First-principles data

Calculations on Nb₃Ta₃AsP₅ (space group No. 8) with PBEsol yield a theoretical E_gap of 0.00 eV. With PET-OMat-S (machine-learned potential), we obtain for Ga4SbAs3 (space group P-43m) a bulk modulus K of 54 GPa. With PW91, we obtain for TcN (space group P63/mmc) (+2.4% biaxial strain in the (0001) plane) a density of states N(E) averaged over approximately EF ± 0.2 eV of 0.711 states/eV per atom and an average vF of 5.143 10⁵ m/s. Calculations on K2Ca2AsBi (space group P4mm) with LDA (remark: without LO-TO splitting) yield a maximum zone-center phonon frequency (no LO-TO splitting) of 219 cm^-1.